First-principles data

## OH-terminated α-cristobalite SiO₂(101) with 4.9 single Si-OH groups per nm², band of the skeletal bend at C bonded to Mo and O (mixed with the skeletal bend at Mo bonded to five C and O; the 2nd highest in wavenumber of 4 such; 3 modes per cell) at the reacting site after the step Mo(CO)6 → Mo(CO)5* + CO, 1.6 nm² per periodic cell
rev-vdW-DF2 results
remark: not checked against measurements; the product may have lower forms
IR intensity per cell from the dynamic dipole normal to the surface: 0.1 km/mol

## Si(001)-2×1 with all other surface sites capped by H, band of the symmetric C-H stretch of CH3 bonded to Ge (one mode per cell) at the reacting site after the step SiH3CH3(g) → SiH3* + CH3* (at the two atoms of one dimer (bare Ge and bare Ge)), 2.4 nm² per periodic cell
PBEsol results
remark: not checked against measurements; the product may have lower forms
IR intensity per cell from the dynamic dipole normal to the surface: 1.5 km/mol

## β-Si3N4(0001) with 6.0 NH2 and 6.0 NH per nm², band of the wag of NH2 bonded to two Si (one mode per cell) at the reacting site before the step N-MoF5* + N2H4 → N-MoF4(NHNH2)* + HF (earlier: MoF6 binds at N-H and loses F as HF; one surface proton had also moved), 1.5 nm² cell
r2SCAN+rVV10 results
remark: not checked against measurements
IR intensity per cell from the dynamic dipole normal to the surface: 15 km/mol